Computed values

La3AlS6 (space group Cmc21) was studied in r2SCAN+rVV10, where its ΔE_f equals -2.23 eV atom⁻¹.

Zr2Zn (space group I4/mcm, tetragonal) (spin-orbit: if heavy) was studied in DFT-r2SCAN, where its line resistivity at 8 nm linewidth and 300 K (square cross-section, r2SCAN with any spin-orbit coupling correction) equals 77.0 micro-ohm cm.

Pd5Au2 (space group C2/m, monoclinic) was studied in DFT-r2SCAN (remark: the magnetic order is undecided), where its maximum atomic magnetic moment μ_max equals 0.27 Bohr magnetons, its saturation magnetic polarisation J_s equals 0.13 T, its absolute spin polarisation at the Fermi level equals 58 % and its magnetic energy difference ΔE = E_other − E_FM (lowest-energy other order) equals 4 meV per magnetic atom.

Within ensemble Monte Carlo (on r2SCAN's valleys corrected by HSE06), AgZnGaTe3 (space group C2221, orthorhombic) (bands: hse06, direction: fastest, kelvin: 300, field: 20, length: 50) is found to have an average electron velocity over the first 50 nm at 20 kV/cm of 1.66 10⁷ cm/s and a Monte Carlo electron mobility along the field of 2100 cm²/(V s).